formula & symmetry & theory & remark & formation energy [eV/atom] \\
\hline
MnPdP & P-62m, no. 189 & SevenNet-l3i5 (machine-learned potential) & not the ground state & -0.4 \\